Computed values

Formula & System & Theory & Remark & Switching barrier [meV per 5-atom cell] \\
\hline
an α-In2Se3-type monolayer of Ga2Se3 & at +4% biaxial strain, uniform polarization reversal at fixed lattice & r²SCAN+rVV10 & not checked against measurements & 12.55 \\